rev-vdW-DF2 gives the band of the O-H stretch of weakly hydrogen-bonded OH bonded to Hf and Si (one mode per cell) at the reacting site after the step O-HfCl3* + tBuOH → O-HfCl2(OtBu)* + HCl (earlier: HfCl4 binds at O-H and loses Cl as HCl) on α-cristobalite SiO2(101) with 4.9 single silanols per nm² (1.6 nm² cell) (remark: the product may have lower forms) a mean length of the bonds involved in the stretch of 0.985 angstrom. r²SCAN+rVV10 predicts that the band of the Si-Cl stretch of Cl bonded to Si (mixed with the Si-Si stretch of Si bonded to three Cl and Si; the higher in wavenumber of 2 such; one mode per cell) at the reacting site after the step O-Si(SiCl3)Cl2* + H2O → O-Si(SiCl3)Cl(OH)* + HCl (earlier: Si2Cl6 binds at O-H and loses Cl as HCl; SiCl3 = trichlorosilyl) on amorphous InGaZnO4 with 6.9 OH per nm² (1.2 nm² cell) (remark: one small patch, and a learned potential made the glass; the product may have lower forms) has a mean length of the bonds involved in the stretch of 2.043 angstrom, a Cartesian interatomic force constant along the bond of 15.6 eV/Å² and a contribution of the assigned motion to the band of 43 %. rev-vdW-DF2 predicts that the band of the symmetric C-H stretch of CH2 bonded to C and Zn (mixed with the C-H stretch of CH3 bonded to C; one mode per cell) at the reacting site after the step ZnEt2 → ZnEt* + Et* on Ru(0001) covered by a quarter monolayer of hcp-hollow O in a (2×2) structure (in-plane cell area of 1.0 nm²) (remark: the product may have lower forms) has a mean length of the bonds involved in the stretch of 1.103 angstrom. r²SCAN+rVV10 predicts that the band of the Ge-H stretch of GeH bonded to Ge and two Si (one mode per cell) at the reacting site after the step SiH3CH3(g) → SiH2CH3* + H* (at two bonded surface atoms (bare Ge and bare Ge)) on otherwise H-covered Si(110) (1.3 nm² cell) (remark: the product may have lower forms) has a mean length of the bonds involved in the stretch of 1.544 angstrom and a Cartesian interatomic force constant along the bond of 14.6 eV/Å².